First-principles data

Interstitial Pt in ZrO2 (Pca21) was studied in G0W0 from r2SCAN + r2SCAN relaxation energies (remark: a lower state may be missing; spin-orbit coupling matters here, and is left out; less sure for a partly filled d or f shell; an unsure finite-size correction; the host's gap may be too narrow; not converged with the cell's size; not checked against measurements), where its charge-state transition level (2+/4+) referenced to the VBM equals 1.57 eV.
Within HSE06, the point defect N_O in tetragonal germanium dioxide (charge +2, spin 1/2, about C1 symmetry, nucleus: O with 1 N at 1.41 Å and 3 Ge at 1.98 to 2.18 Å, 1.41 Å from the atom with the most spin) (remark: this charge is never the stable one) is found to have a ¹⁷O A-tensor eigenvalue of smallest magnitude of 3.12 MHz, an intermediate-magnitude principal value of the ¹⁷O hyperfine tensor of 7.52 MHz, a principal component of A(¹⁷O) with the largest absolute value of -34.7 MHz and a core-polarisation term of the isotropic ¹⁷O HFCC of 6.95 MHz.
Within HSE06, the point defect S_C in boron carbide (No. 8) (site 2a, first coordination shell 6 × B, average site–B distance 1.74 Å) (remark: a charge may not be stable; the host's gap may be too narrow) is found to have a charge-state transition level (1-/0) referenced to the VBM of 3.03 eV, a charge-state transition level (1-/0) under the CBM of 0.77 eV, a charge-state transition level (2-/1-) referenced to the VBM of 3.19 eV and a charge-state transition level (2-/1-) under the CBM of 0.61 eV.
gaseous HfCl3(NEtMe)⁻ (doublet, anion of: trichloro(ethylmethylamido)hafnium) was studied in ωB97X-D3(BJ), where its Hf partial atomic charge (Hirshfeld) equals 0.37 e, its Hirshfeld charge on each Cl atom equals -0.36 e, its q_Hirshfeld(NEtMe) equals -0.31 e, its Hirshfeld N_α − N_β for the Hf atom equals 0.80, its spin population (Hirshfeld) of each chlorine atom equals 0.04 and its spin population on the NMeEt fragment from Hirshfeld analysis equals 0.08.
Ba7Al13 (P-3m1) (r2SCAN structure) was studied in PBEsol, where its G/A (ballistic) across (0001) equals 0.131 ×10¹⁵ S/m², its G/A (ballistic) across (10-10) equals 0.286 ×10¹⁵ S/m², its G/A (ballistic) across (11-20) equals 0.282 ×10¹⁵ S/m² and its G/A (ballistic) across (10-11) equals 0.281 ×10¹⁵ S/m².
Within scalar-relativistic ωB97M-V, an isolated pair of neutral C and Si atoms (lowest electronic state found, classical scattering by the repulsive part of the potential, by centre-of-mass energy) (remark: not checked against measurements) is found to have a diffusion cross section at 100 eV of 1.80 Å², a diffusion cross section at 300 eV of 0.897 Å², a diffusion cross section at 1000 eV of 0.374 Å² and a diffusion cross section at 3000 eV of 0.135 Å².
Within rev-vdW-DF2, an antiparallel PtS2/GaS heterobilayer with AbbA BaC stacking (PtS2 on top) (site order bottom to top, uppercase = anion, coherently strained layers) (remark: not checked against measurements) is found to have a VBM relative to the vacuum level above of -6.244 eV and a vacuum-aligned CBM (top-side vacuum reference) of -4.817 eV.
w-GaN:Y with Y at 33.3% of cation sites ((0001)-oriented film at +1% biaxial strain, single Ga32Y16N48 special quasirandom structure) was studied in r²SCAN (remark: not checked against measurements), where its cell length a equals 3.439 Å and its unit-cell edge c equals 5.258 Å.